DFT results

transition-state theory on r2SCAN+rVV10 (no better than guessing on published processes) run on bare TiN(100) versus amorphous SiO2 with 4.1 OH per nm², initial uptake of RuO4 after the inhibitor ethanethiol (100 Pa; a layer with a one-molecule gap in each cell wherever it stays), precursor at 10 Pa (remark: this method missed its lab check on sticking probabilities; first steps on ideal surfaces, not a film's selectivity; one patch of a glass that a learned potential made; the limits are for a further step that takes 1 s or no time; the slab has a lower form; this approach missed its lab check on selectivity; uptake on TiN(100) is rough) finished: lower-bound estimate of the decadic logarithm of the uptake-rate ratio of TiN(100) to SiO₂ at 150 °C = 11.3, lower-bound estimate of the decadic logarithm of the uptake-rate ratio of TiN(100) to SiO₂ at 250 °C = 10.0, lower-bound estimate of the decadic logarithm of the uptake-rate ratio of TiN(100) to SiO₂ at 350 °C = 9.1, upper bound of the log10 uptake-rate ratio of TiN(100) to SiO₂ at 150 °C = 23.4, upper bound of the log10 uptake-rate ratio of TiN(100) to SiO₂ at 250 °C = 22.0, upper bound of the log10 uptake-rate ratio of TiN(100) to SiO₂ at 350 °C = 21.1